Simulation summary

RbPbTlBr6 (P312, #149), +1.5% equibiaxial strain in (11-20) by DFT-HSE06 → computed band gap Eg 2.23 eV
CuNi2Al3 (P4/mmm, #123) by r²SCAN+rVV10 → computed band gap Eg 0.00 eV
ScSbSe3 (P2_1/m, #11), +1% [100] uniaxial strain by HSE06+D3(BJ) → computed band gap Eg 0.99 eV
CuAu-ordered CuAlS2 by M11 → computed band gap Eg 7.72 eV [experimental value: CuAlS2 (chalcopyrite, I-42d): band gap 3.49 eV]